Calculated properties

At the LDA level, tetragonal YAlN2 in P4/mmm shows a calculated E_g (direct) of 0.511 eV.

According to HSE06, a sheet of InSbTe3 has a calculated E_g (direct) of 1.458 eV.